* Ti2CSi (No. 59), constrained to the Zr2CSi lattice: DFT-PBE mean NN distance 2.314 angstrom, first-shell ⟨d⟩ at the Ti site 2.448 angstrom
* FeZnAsCl (Cm), on the lattice of MnZnAsCl: PBE+D3(BJ) mean NN distance 2.409 angstrom, average nearest-neighbor distance at the 4-coordinate Fe site 2.468 angstrom